HSE06 hybrid DFT gives CuAu-ordered Ga2PAs a computed min. direct gap of 2.006 eV. Experimentally, GaP0.5As0.5 (alloy, F-43m) has a smallest direct gap of 2.04 eV (polycrystal, 1e+17 carriers per cm³, 300 K, electroreflectance).